Calculated properties

non-crystalline InGaZnO4, O atom (bonded to 1 In, 1 Ga and 1 Zn; to 1 In, 1 Ga and 2 Zn without the defect; 3.89 Å from the defect) at an O vacancy holding one H (charge -1; as H on metal; the missing O was bonded to 1 In, 1 Ga and 2 Zn; nearest metals Zn at 1.9 Å, Zn at 2.1 Å, In at 2.7 Å, Ga at 2.7 Å and Zn at 3.1 Å) / LAK on r²SCAN geometries (remark: such values missed their lab check; a learned potential made the glass; metals trap two of the electrons, and in HSE06 such forms are almost never as stable as charge +1) / ¹⁷O quadrupole coupling constant (C_Q) 3.52 MHz